DFT results

r²SCAN+rVV10 predicts that PbGe3SSe3 (Cm) (-1.5% uniaxial strain along [010]) has a total energy per atom referenced to zero strain of 0.983 meV/atom and a uniaxial stress (+ tensile, − compressive) of -0.867 GPa. SevenNet-l3i5 (machine-learned potential) gives Cu3AgGa2Al2Te8 (C2) (+1.6% biaxial strain in the (001) plane, other dimensions held) a total energy per atom referenced to zero strain of 4.600 meV/atom and an average in-plane stress (tensile positive) of 1.535 GPa. N12 predicts that SrPdCu4 (P-6m2) (+1.5% biaxial strain in the (0001) plane, other dimensions held) has a total energy per atom referenced to zero strain of 3.734 meV/atom and an average in-plane stress (tensile positive) of 2.675 GPa. vdW-DF3-opt1 gives Sr2Rh2GeSi (P4mm) (-1% biaxial strain in the (001) plane) (remark: doubtful) a total energy per atom referenced to zero strain of 1.778 meV/atom. rVV10 gives C14H4S12 (P-1) (+1% uniaxial strain along [010]) a total energy per atom referenced to zero strain of 0.145 meV/atom and a uniaxial stress (+ tensile, − compressive) of 0.238 GPa. PET-OMAD-S (machine-learned potential) gives Hf3SiC (Cmcm) (-2.4% biaxial strain in the (001) plane) a total energy per atom referenced to zero strain of 17.09 meV/atom and an average in-plane stress (tensile positive) of -7.445 GPa. optB88-vdW predicts that CsRbPtH4 (I-4m2) (+2% uniaxial strain along [100], other dimensions held) has a total energy per atom referenced to zero strain of 0.507 meV/atom and a uniaxial stress (+ tensile, − compressive) of 0.363 GPa. SevenNet-l3i5 (machine-learned potential) gives Ga4AlN2As3 (R3m) (+2% uniaxial strain along [1-100]) a total energy per atom referenced to zero strain of 1.125 meV/atom and a uniaxial stress (+ tensile, − compressive) of 0.801 GPa. DFT (LDA) gives IrNi5 (P-62m) (-0.75% biaxial strain in the (0001) plane) a total energy per atom referenced to zero strain of 1.788 meV/atom and an average in-plane stress (tensile positive) of -3.849 GPa. DFT-PBEsol gives Ga6AlPSb6 (Imm2) (-1% biaxial strain in the (001) plane) a total energy per atom referenced to zero strain of 1.564 meV/atom and an average in-plane stress (tensile positive) of -0.933 GPa. PET-OMat-S (machine-learned potential) predicts that GdYP2 (R-3m) (+2.4% biaxial strain in the (0001) plane, other dimensions held) has a total energy per atom referenced to zero strain of 14.89 meV/atom and an average in-plane stress (tensile positive) of 4.104 GPa. PET-OMat-S (machine-learned potential) gives Ru2Cu7Al3 (I-4m2) (+2% biaxial strain in the (001) plane) a total energy per atom referenced to zero strain of 1.102 meV/atom and an average in-plane stress (tensile positive) of 0.452 GPa. PET-MAD-S 1.6 (machine-learned potential) gives Mg3Zn3S4Se2 (P3m1) (-2% uniaxial strain along [1-100]) a total energy per atom referenced to zero strain of 1.950 meV/atom and a uniaxial stress (+ tensile, − compressive) of -1.377 GPa. PET-OMat-S (machine-learned potential) predicts that RuIrNi2Al4 (Pmm2) (+1.5% biaxial strain in the (001) plane) has a total energy per atom referenced to zero strain of 5.972 meV/atom and an average in-plane stress (tensile positive) of 4.787 GPa. MACE-MPA-0 (machine-learned potential) predicts that K2SiAsP (Ima2) (-2.4% uniaxial strain along [001], other dimensions held) has a total energy per atom referenced to zero strain of 2.381 meV/atom and a uniaxial stress (+ tensile, − compressive) of -1.130 GPa. PET-MAD-S 1.6 (machine-learned potential) predicts that 6H-Ba4Ta2O9 (P6_3/m) (-2.4% uniaxial strain along [1-100]) has a total energy per atom referenced to zero strain of 3.070 meV/atom and a uniaxial stress (+ tensile, − compressive) of -2.364 GPa. MACE-MPA-0 (machine-learned potential) gives Ge2Bi2Te5 (Cm) (-0.8% biaxial strain in the (100) plane) a total energy per atom referenced to zero strain of 0.954 meV/atom and an average in-plane stress (tensile positive) of -0.570 GPa. PET-OMat-S (machine-learned potential) predicts that Ta2W4Mo (R-3m) (-1.2% uniaxial strain along [0001]) has a total energy per atom referenced to zero strain of 1.898 meV/atom and a uniaxial stress (+ tensile, − compressive) of -3.113 GPa. MACE-MPA-0 (machine-learned potential) predicts that Ti2Pt2InSb (I-42d) (+2.4% biaxial strain in the (001) plane, other dimensions held) has a total energy per atom referenced to zero strain of 18.34 meV/atom and an average in-plane stress (tensile positive) of 5.728 GPa. MACE-MPA-0 (machine-learned potential) gives HfMnCoPt (Pmmm) (-1% biaxial strain in the (001) plane) a total energy per atom referenced to zero strain of 2.611 meV/atom and an average in-plane stress (tensile positive) of -2.896 GPa. optPBE-vdW predicts that CdSnAsSb (Cc) (+2% uniaxial strain along [001], other dimensions held) has a total energy per atom referenced to zero strain of 2.533 meV/atom and a uniaxial stress (+ tensile, − compressive) of 1.318 GPa. PET-MAD-S 1.6 (machine-learned potential) predicts that Ag2ZnSiO4 (Pc) (-1.6% biaxial strain in the (001) plane) has a total energy per atom referenced to zero strain of 1.923 meV/atom and an average in-plane stress (tensile positive) of -1.424 GPa. SevenNet-0 (machine-learned potential) gives TaW4MoAs6 (P3m1) (+0.8% uniaxial strain along [0001]) a total energy per atom referenced to zero strain of 0.772 meV/atom and a uniaxial stress (+ tensile, − compressive) of 1.781 GPa. DFT-r2SCAN gives Mn3Sn2 (Pnma) (+5.4% shear strain between [100] and [010]) (remark: doubtful) a total energy per atom referenced to zero strain of 10.05 meV/atom and a shear stress τ of 3.201 GPa. rVV10 predicts that CH7Ga3O (P-1) (-3.6% biaxial strain in the (010) plane, other dimensions held) has a total energy per atom referenced to zero strain of 2.238 meV/atom and an average in-plane stress (tensile positive) of -0.774 GPa. DFT-PBEsol predicts that MgHg5S2Te4 (P3m1) (+1.2% biaxial strain in the (0001) plane) has a total energy per atom referenced to zero strain of 1.969 meV/atom and an average in-plane stress (tensile positive) of 0.885 GPa. MEAM (force field) predicts that bcc Cr (+1% biaxial strain in the (001) plane) has a total energy per atom referenced to zero strain of 2.821 meV/atom and an average in-plane stress (tensile positive) of 3.738 GPa. DFT-PBEsol predicts that In7Te10 (R32) (+1.5% biaxial strain in the (0001) plane) has a total energy per atom referenced to zero strain of 1.470 meV/atom and an average in-plane stress (tensile positive) of 0.428 GPa. GFN1-xTB (tight binding) gives In4Al2P5As (P3m1) (-0.8% biaxial strain in the (0001) plane) a total energy per atom referenced to zero strain of 1.173 meV/atom and an average in-plane stress (tensile positive) of -0.964 GPa. PET-OMat-S (machine-learned potential) gives ZrMoSi (Pnma) (+1.5% biaxial strain in the (001) plane, other dimensions held) a total energy per atom referenced to zero strain of 9.263 meV/atom and an average in-plane stress (tensile positive) of 5.673 GPa. PET-OMat-S+D3(BJ) (machine-learned potential) gives Ag3PSe4 (Pmn21) (+1.6% biaxial strain in the (100) plane) a total energy per atom referenced to zero strain of 2.751 meV/atom and an average in-plane stress (tensile positive) of 1.136 GPa. EAM (force field) predicts that FeCo3Pd (P-1) (+1.5% uniaxial strain along [010]) has a total energy per atom referenced to zero strain of 0.977 meV/atom and a uniaxial stress (+ tensile, − compressive) of 1.812 GPa.